Calculated properties

amorphous Zr74Si16Sc10 oxide
functional: r2SCAN+rVV10
remark: a learned potential made the glass
density: 4.884 g/cm³
Young's modulus: 124 GPa
mean coordination of the cations: 6.06
mean bond length: 2.079 Å
formation energy: -3.56 eV/atom

amorphous Si-B-Ge-Mg-O (cation ratio Si:B:Ge:Mg = 52:28:10:10)
functional: r2SCAN+rVV10
remark: a learned potential made the glass
density: 2.327 g/cm³
Young's modulus: 50.6 GPa
mean coordination of the cations: 3.79
mean bond length: 1.628 Å
formation energy: -2.70 eV/atom

amorphous Zr-Y-La-O (cation ratio Zr:Y:La = 65:21:14)
functional: r2SCAN+rVV10
remark: a learned potential made the glass
density: 5.594 g/cm³
Young's modulus: 131 GPa
mean coordination of the cations: 6.53
mean bond length: 2.219 Å
formation energy: -3.73 eV/atom

amorphous Hf-Si-Ba-Ti-O (cation ratio Hf:Si:Ba:Ti = 50:24:15:11)
functional: r2SCAN+rVV10
remark: a learned potential made the glass
density: 6.323 g/cm³
Young's modulus: 92.8 GPa
mean coordination of the cations: 5.77
mean bond length: 2.146 Å
formation energy: -3.45 eV/atom